We ran r2SCAN on D03 FeCo₃ and found that its atomic volume is 11.2 Å³/atom.